Calculated properties

RbMgBi [P4/nmm], -1.5% equibiaxial strain in (110) / DFT-LDA / strain energy E$_{s}$ 2.526 meV atom⁻¹ / average of the two in-plane principal stresses (tension taken as positive) -0.840 GPa
PtPbBiO$_{6}$ [P312], +2.4% equibiaxial strain in (0001) / SevenNet-0 (machine-learned potential) / strain energy E$_{s}$ 8.704 meV atom⁻¹ / average of the two in-plane principal stresses (tension taken as positive) 3.779 GPa
galena (PbS) [Fm-3m], +1.5% uniaxial strain along [110] / rVV10 / strain energy E$_{s}$ 1.155 meV atom⁻¹ / uniaxial stress (tension positive) 0.904 GPa
WO$_{3}$ [P4/nmm], +3% [001]/[110] shear strain / optB88-vdW / strain energy E$_{s}$ 2.255 meV atom⁻¹ / shear stress τ 1.755 GPa
Bi$_{5}$SbWO$_{12}$ [P1], +3% equibiaxial strain in (010) / r2SCAN meta-GGA / strain energy E$_{s}$ 8.491 meV atom⁻¹ / average of the two in-plane principal stresses (tension taken as positive) 2.662 GPa
CdI2-type SiS$_{2}$, +1.2% [11$\bar{2}$0]/[0001] shear strain / optB88-vdW / strain energy E$_{s}$ 0.095 meV atom⁻¹ / shear stress τ 0.129 GPa
3R-WS2 [R3m], -0.5% uniaxial strain along [11-20] / PET-OMat-S+D3(BJ) (machine-learned potential) / strain energy E$_{s}$ 0.335 meV atom⁻¹ / uniaxial stress (tension positive) -1.180 GPa
Sn$_{2}$AsS [R$\bar{3}$m], -3.6% [11$\bar{2}$0] uniaxial strain / HSE06 hybrid DFT (remark: doubtful) / strain energy E$_{s}$ 4.167 meV atom⁻¹